Mg2SiO4 [Fd-3m]
functional: GGA-PBEsol
lowest optical-branch frequency at the BZ center (negative for an imaginary mode): 201.7 cm-1
⟨ε$_{∞}$⟩: 3.059
directionally averaged long-wavelength refractive index: 1.749
n$_{e}$ − n$_{o}$: 0.000
observed: Mg2SiO4 (forsterite): refractive index 1.67 (at 589 nm, single value for birefringent crystal); Mg2SiO4 (forsterite, Pnma): size of the birefringence 0.035 (at 589 nm)

AlBNSb [Cm]
functional: r²SCAN
density of states N(E) averaged over approximately E$_{F}$ ± 0.2 eV: 0.216 states/eV per atom